| Compound | Symmetry | System | Method | Remark | Density of states within about 0.4 eV of the Fermi energy [states/eV per atom] |
|---|---|---|---|---|---|
| Ta3Mo3S5NSe6 | - | isolated sheet, middle pair | HSE06 | doubtful: the cells may differ in a second way, such as a distortion that only some of them made, so their differences needn't come from the stated change | 0.233 |
| Sc4IrAg3 | R-3m | neutral Sc vacancy (next to 5 Ag, 3 Ir and 6 Sc), 32-atom cell | MGGAC | - | 0.690 |